Calculated properties

Formula & Space group & Theory & Remark & Formation energy from the elements [eV/atom] \\
\hline
LaMg$_{2}$As$_{2}$ & P$\bar{3}$m1, trigonal & HSE06 & - & -1.10 \\
Zr$_{3}$Ti$_{2}$S$_{4}$Se$_{6}$ & P3m1, trigonal & rVV10 & - & -1.34 \\
GaIn$_{5}$As$_{4}$Sb$_{2}$ & C222, orthorhombic & r2SCAN & - & -0.32 \\
Os$_{2}$Ca$_{2}$Si$_{2}$C & C2/m, monoclinic & LDA & doubtful: it includes the strain energy of another functional's geometry & -0.51 \\